Simulation summary

## Cl diffusion along the coincidence interface of Ir(111) with bcc Ta(110), 6:5 surface unit cells, twist angle 19.5°, in-plane strain in Ta of 0.8% and -1.3%
RPBE results
remark: the same calculation in r2SCAN missed its lab check; an idealized interface; metastable, as the host can rebuild around the defect
migration barrier of the pair of substitutional Cl and a vacancy on Ir sites (along [-101]): 2.69 eV
migration barrier of the pair of substitutional Cl and a vacancy on Ir sites (along [1-21]): 2.93 eV